DFT results

Formula & Functional & Remark & Result & experiment \\
\hline
ZrSe2 on MoTeS & r2SCAN+rVV10 with HSE06 band edges & - & E$_{c}$(ZrSe$_{2}$) - E$_{c}$(MoTeS) -0.168 eV & - \\
Pt(001) on HfO2(001) (tetragonal zirconia structure) & r2SCAN+rVV10 with HSE06 band edges & - & Schottky barrier Φ$_{n}$ 2.67 eV & Pt on HfO2: Schottky barrier for electrons = 3.3 eV (film, from band gap minus valence band offset, XPS) \\
fcc Ag(100) on top of orthorhombic InBr(010) & r2SCAN+rVV10 & - & shortest film–substrate distance 2.81 Å; interfacial dipole shift 0.672 eV & - \\
fcc Cu(110) on top of orthorhombic Cu$_{3}$Sn(100) & r2SCAN+rVV10 & - & work of separation 2.71 J m-2; shortest film–substrate distance 2.41 Å; contact potential across the interface -0.157 eV & - \\
Fm-3m Co2MnGe(110) on Fm-3m Rb2Se(110) & r2SCAN+rVV10 & - & shortest film–substrate distance 2.45 Å; interfacial dipole shift 3.06 eV & - \\
cubic TiN(100) on a monoclinic VS$_{4}$(010) substrate & r2SCAN+rVV10 with HSE06 band edges & this method failed a lab check: a barrier's change between two metals on one substrate & Schottky barrier Φ$_{n}$ 0.186 eV; Schottky barrier Φ$_{p}$ 1.37 eV & - \\
bcc Cr(100) on top of CrB-type TaB(010) & r2SCAN+rVV10 & - & work of separation 4.05 J m-2; shortest film–substrate distance 2.04 Å; contact potential across the interface -1.07 eV & - \\
Pm-3m ScAl3(100) on Pnma Mg2SiO4(101) & r2SCAN+rVV10 with HSE06 band edges & this method failed a lab check: a barrier's change between two metals on one substrate & Schottky barrier Φ$_{n}$ 2.17 eV; Schottky barrier Φ$_{p}$ 4.61 eV & - \\